TlAsF6 (R-3) by r²SCAN+SOC → spin splitting of the valence band 0.00 meV, k-linear spin-splitting coefficient of the valence band 0.00 eV Å, conduction-band spin splitting Δc 0.00 meV, conduction band spin splitting parameter αc 0.00 eV Å
Ba5ZrN4F2 (Amm2, No. 38) by r²SCAN+SOC → spin splitting of the valence band 5 meV, conduction-band spin splitting Δc 0.00 meV
Cs5NaAs2 (P63/mmc, No. 194) by r²SCAN+SOC → spin splitting of the valence band 0.00 meV, k-linear spin-splitting coefficient of the valence band 0.00 eV Å, conduction-band spin splitting Δc 0.00 meV, conduction band spin splitting parameter αc 0.00 eV Å
Na2PtBr6 (R-3) by r²SCAN+SOC → spin splitting of the valence band 0.00 meV, k-linear spin-splitting coefficient of the valence band 0.00 eV Å, conduction-band spin splitting Δc 0.00 meV, conduction band spin splitting parameter αc 0.00 eV Å